DFT results

Crystal & Symmetry & Theory & Cell volume per atom [Å^3/atom] \\
\hline
Cu3FeSc4O9 & P-6m2 & r2SCAN+U & 12.4 \\